Formula	Case	Method	Remark	Result
Cl-passivated Si(001)-(2×1) with +1.5% biaxial in-plane strain	reaction SiH4(g) + Cl* → H* + SiH3Cl(g) (exchange with a surface group; the two bonds swap partners) at a surface Si atom, 2.44 nm² cell	transition-state theory on RPBE//r²SCAN+rVV10	not checked against measurements	log10 of the reaction rate per free site in s⁻¹ from the gas at 1 Torr and 400 °C -13.1; log10 of the reaction rate per free site in s⁻¹ from the gas at 1 Torr and 600 °C -9.3; log10 of the reaction rate per free site in s⁻¹ from the gas at 1 Torr and 800 °C -6.9; log10 of the reaction rate per free site in s⁻¹ from the gas at 1 Torr and 1000 °C -5.3
amorphous SiO2 with 4.1 OH per nm²	etch step (*O)Si(OH)3 + H2O(g) → *OH + Si(OH)4(g) (H2O breaking the last Si-O back bond; once the site has reacted with 1 H2O), at a site where one Si atom starts bonded to O at 1.61, O at 1.62, O at 1.63, O at 1.64 Å, 1.45 nm² cell	transition-state theory on ωB97M-V//r²SCAN+rVV10	r2SCAN+rVV10 missed its lab check on barriers; a higher saddle may lie on the way; one patch of a glass that a learned potential made; one site of one small amorphous model; the surface is metastable, as it has a lower form	log10 of the reaction rate per free site (s⁻¹) from the gas at 1 Torr and 25 °C -14.0; log10 of the reaction rate per free site (s⁻¹) from the gas at 1 Torr and 250 °C -7.2; log10 of the reaction rate per free site (s⁻¹) from the gas at 1 Torr and 600 °C -3.5; log10 of the first-order rate constant in s⁻¹ for reaction of the adsorbed reactant at 25 °C -13.8; log10 of the first-order rate constant in s⁻¹ for reaction of the adsorbed reactant at 250 °C -2.5; log10 of the first-order rate constant in s⁻¹ for reaction of the adsorbed reactant at 600 °C 3.5